First-principles data

When the aqueous species Sc(NH3)(OH)(H2O)4²⁺ (octahedrally coordinated, singlet spin state) is calculated with B3LYP-D4/C-PCM with 12 explicit outer waters, the d_av(Sc–N_ammine) is 2.288 Å, the average Sc–O distance to the hydroxo ligands is 1.982 Å, the average Sc–OH₂ bond length is 2.165 Å, the number of hydrogen bonds accepted from the solute by outer-shell water molecules is 8 and the number of hydrogen bonds donated to the solute by outer-shell water molecules is 2. We ran B3LYP-D4/C-PCM with 12 explicit outer waters on [Sc(NH3)(H2O)7]3+ in water (CN = 8, square antiprismatic, total spin 0) and found that its d_av(Sc–N_ammine) is 2.341 Å, its average Sc–OH₂ bond length is 2.255 Å, its number of hydrogen bonds accepted from the solute by outer-shell water molecules is 11 and its number of hydrogen bonds donated to the solute by outer-shell water molecules is 2.